According to r2SCAN+rVV10, the reaction As-Se + NH3 → As-NH2 + H-Se of one molecule with one As-Se bond in As₂Se₃ in non-crystalline form (product of attack on a representative 2.41 Å As–Se bond, attacked As initially coordinated by 3 Se, leaving Se by 2 As at 94° to that bond) (remark: a learned potential made the glass) has a separation between the As under attack and the departing Se of 2.99 Å, an As–N_mol distance at the attacked As of 1.87 Å, a distance between the attacking molecule's nitrogen and the transferring hydrogen of 3.16 Å and a Se(leaving)–H(transferred) distance of 1.48 Å.